Calculated properties

OH-terminated α-cristobalite SiO2(101) with 4.9 OH nm⁻² as single silanols, reaction O-SiH2(NHtBu)* + NH3 → O-SiH(NH2)(NHtBu)* + H2 (co-reactant's ligand exchange; following O-H* + SiH2(NHtBu)2 → O-SiH2(NHtBu)* + tBuNH2; the grafted Si is bonded to one O of the surface), cell area 1.63 nm²
functional: HSE06-D3(BJ)//r²SCAN+rVV10
remark: not checked against measurements
adsorption energy prior to reaction (negative values indicate binding): -0.69 eV
net energy change from isolated reactants to isolated products: -0.69 eV

(0001) surface of LaF3, ligand transfer F* + BF2Cl → Cl* + BF3, which hands Cl to a top La atom (originally bonded to 9 F), 1.33 nm² supercell
functional: r²SCAN+rVV10
remark: not checked against measurements
pre-reaction adsorption energy, negative for a bound state: -1.38 eV
energy of reaction between the separated reactants and the separated products: -0.80 eV
energy of the adsorbed product state with respect to the separated reactants: -1.27 eV
desorption energy of the product molecule: 0.48 eV

clean GaAs(001)-c(4×4)α, reaction Zn(C2H5)2(g) → ZnC2H5* + C2H5* (dissociative adsorption; ZnC2H5 goes to the As atom and C2H5 to the Ga atom) at the two atoms of one dimer (bare Ga and bare As), the dimer is the middle one of its block, 1.28 nm² cell
functional: rev-vdW-DF2//r²SCAN+rVV10
remark: not checked against measurements
adsorption energy prior to reaction, negative for binding: -0.47 eV
reaction energy ΔE, separated reactants → product: -0.58 eV

adsorbate-free GaSb(110), reaction Te(C2H5)2(g) → TeC2H5* + C2H5* (dissociative adsorption; TeC2H5 goes to the Sb atom and C2H5 to the Ga atom) at two bonded surface atoms (bare Ga and bare Sb), 1.58 nm² supercell
functional: RPBE//r²SCAN+rVV10
remark: not checked against measurements
adsorption energy prior to reaction, negative for binding: -0.30 eV
reaction energy ΔE, separated reactants → product: 0.56 eV
reaction energy at the most stable site found, from separated reactants to product: -0.27 eV

adsorbate-free InAs(110), reaction GeH4(g) → GeH3* + H* (dissociative adsorption; GeH3 goes to the In atom and H to the As atom) at two bonded surface atoms (bare In and bare As), 1.57 nm² supercell
functional: r²SCAN+rVV10
remark: not checked against measurements
adsorption energy prior to reaction, negative for binding: -0.34 eV
reaction energy ΔE, separated reactants → product: -0.15 eV
reaction energy at the most stable site found, from separated reactants to product: -0.50 eV

hydroxylated (0001) surface of α-Al2O3 with a bridging OH density of 15.3 nm⁻², reaction O-AlMe(OiPr)* + O3 → O-Al(OiPr)(OOOMe)* (oxidant's insertion; following O-H* + AlMe2(OiPr) → O-AlMe(OiPr)* + CH4; the grafted Al is bonded to one O and one OH of the surface), 1.37 nm² supercell
functional: HSE06-D3(BJ)//r²SCAN+rVV10
remark: not checked against measurements
adsorption energy prior to reaction, negative for binding: -0.27 eV

clean (001) surface of germanium with 2×1 periodicity, reaction SiH3Cl(g) → SiH2Cl* + H* (dissociative adsorption; SiH2Cl goes to the Sn atom and H to the Ge atom) at neighbouring atoms of two dimers in one row (bare Ge and bare Sn), 2.56 nm² supercell
functional: r²SCAN+rVV10
remark: not checked against measurements
adsorption energy prior to reaction, negative for binding: -0.39 eV
reaction energy ΔE, separated reactants → product: -0.96 eV

β-Si3N4(0001) with NH2 at 6.0 × 10¹⁴ cm⁻² and NH at 6.0 × 10¹⁴ cm⁻², reaction N-H* + Cu(hfac)(vtms) → N-Cu(vtms)* + Hhfac (first ligand exchange; vtms = vinyltrimethylsilane), cell area 1.50 nm²
functional: r²SCAN+rVV10
remark: not checked against measurements
adsorption energy prior to reaction (negative values indicate binding): -1.36 eV
net energy change from isolated reactants to isolated products: 1.31 eV
overall reaction energy at the most favourable site found (isolated reactants → isolated products): 1.01 eV
pre-desorption reaction energy E_rxn (vs. separated reactants): 0.64 eV
desorption energy of the gaseous byproduct: 0.67 eV

(111) face of germanium capped with chlorine atoms, reaction GeCl2(g) + Cl* → GeCl3* (insertion in a surface bond) at a surface Ge atom, 1.25 nm² supercell
functional: HSE06-D3(BJ)//r²SCAN+rVV10 with a CCSD(T) cluster correction
remark: not checked against measurements
adsorption energy prior to reaction, negative for binding: -0.37 eV
reaction energy ΔE, separated reactants → product: -0.25 eV

otherwise clean (10-10) surface of GaN subjected to +1.5% strain in the surface plane, reaction NH3(g) + CH3* → NH2* + CH4(g) (exchange with a surface group; the molecule's H atom bonds to the surface group's C atom, and the rest of the molecule stays on the surface) at a surface Ga atom, H* on an N next to the site, 1.35 nm² cell
functional: r²SCAN+rVV10
remark: not checked against measurements
adsorption energy prior to reaction, negative for binding: -1.64 eV
E(separated products) − E(separated reactants): -0.41 eV
pre-desorption reaction energy, from separated reactants to adsorbed products: -0.28 eV

bromine-terminated silicon (111) with one Si-Br bond per top-layer atom, etch step (*Si)3SiBr + HF(g) → (*Si)2SiBrF + *SiH (HF breaking the Si-Si back bond), cell area 1.15 nm²
functional: HSE06-D3(BJ)//r²SCAN+rVV10
remark: not checked against measurements
pre-reaction adsorption energy (negative = favorable): -0.17 eV
reaction energy from separated reactants to product at the most favorable site found: 0.78 eV

(10-10) surface of fluorinated wurtzite-type ZnO, 11.9 F atoms/nm², ligand transfer F* + PCl3 → Cl* + PFCl2, which hands Cl to a top Zn atom (originally bonded to 4 F and 1 O), 1.34 nm² supercell
functional: HSE06-D3(BJ)//r²SCAN+rVV10
remark: not checked against measurements; the surface is metastable, as it has a lower form
pre-reaction adsorption energy, negative for a bound state: -0.61 eV
energy of the adsorbed product state with respect to the separated reactants: -0.62 eV
reaction energy from the separated reactants to the separated products, in the surface's lowest form found: -0.92 eV

fluorinated (010)-oriented beta-phase Ga2O3, fluorine areal density 11.6×10¹⁴ cm⁻², ligand transfer F* + SiCl2(CH3)2 → Cl* + SiFCl(CH3)2, which hands Cl to a top Ga atom (originally bonded to 3 F and 2 O), 1.37 nm² supercell
functional: ωB97M-V//r²SCAN+rVV10
remark: not checked against measurements; the surface is metastable, as it has a lower form
pre-reaction adsorption energy, negative for a bound state: -0.94 eV
energy of the adsorbed product state with respect to the separated reactants: -1.22 eV

monoclinic HfO2(001) bearing 7.6 bridging OH per nm² (hydroxylated), reaction O-Zr(C5H5)(NMe2)2* + H2O → O-Zr(C5H5)(NMe2)(OH)* + HNMe2 (co-reactant's ligand exchange; following O-H* + ZrCp(NMe2)3 → O-Zr(C5H5)(NMe2)2* + HNMe2; the grafted Zr is bonded to two O and one OH of the surface), cell area 1.06 nm²
functional: HSE06-D3(BJ)//r²SCAN+rVV10
remark: not checked against measurements
adsorption energy prior to reaction (negative values indicate binding): -0.86 eV
net energy change from isolated reactants to isolated products: -0.37 eV
overall reaction energy at the most favourable site found (isolated reactants → isolated products): -1.21 eV
pre-desorption reaction energy E_rxn (vs. separated reactants): -1.19 eV
desorption energy of the gaseous byproduct: 0.81 eV

otherwise hydrogen-covered (11-20) face of 4H-SiC, reaction SiCl2(g) + CH3* → CH2(SiHCl2)* (insertion in a surface bond) at a surface Si atom, with H bound to one C next to the site, in a cell of 1.07 nm²
functional: HSE06-D3(BJ)//r²SCAN+rVV10
remark: not checked against measurements
adsorption energy prior to reaction (negative values indicate binding): -0.87 eV
product energy relative to the isolated reactants: -1.97 eV

AlN(11-20) slab, otherwise clean, reaction H2(g) + C2H5* → H* + C2H6(g) (exchange with a surface group; the molecule's H atom bonds to the surface group's C atom, and the rest of the molecule stays on the surface) at a surface Al atom, with H bound to one N next to the site, in a cell of 1.07 nm²
functional: r²SCAN+rVV10
remark: not checked against measurements
adsorption energy prior to reaction (negative values indicate binding): -0.21 eV
net energy change from isolated reactants to isolated products: -0.20 eV